Q: What does PBEsol give for ZrTiCo6Al4 (space group I4/mmm)?
A: The formation energy referenced to the P4/mmm phases of TiCo₃Al₂ and ZrCo₃Al₂ is 21.33 meV atom⁻¹, the Poisson's ratio νH in the Hill approximation is 0.314, the longitudinal wave velocity of the polycrystalline aggregate is 6.512 km s⁻¹, the polycrystalline transverse sound velocity is 3.389 km s⁻¹ and the Debye temperature from elastic wave velocities is 489.1 K.